DFT results

| compound | space group | functional | shear modulus of elasticity [GPa] | E [GPa] |
|---|---|---|---|---|
| Re3P | C2/m, #12 | DFT-PBE | 133 | 341 |